α-AlF₃(011̄2) at its sixfold-coordinated site, reaction AlI* + F* + HI(g) → AlI2* + HF(g) at a top Al atom (originally bonded to 6 F), 1.92 nm² surface cell by HSE06-D3(BJ)//r²SCAN+rVV10 (remark: not checked against measurements; a state may be metastable) -> reaction energy of the ligand's uptake 0.86 eV
TiTaN2 [I41/amd], Rh migration by the interstitial mechanism, an ordered alloy by r2SCAN (remark: not checked against measurements) -> migration barrier (along [100]) 1.01 eV, migration barrier (in all three dimensions) 1.17 eV, solution energy at the highest saddle (against bulk Rh) 8.45 eV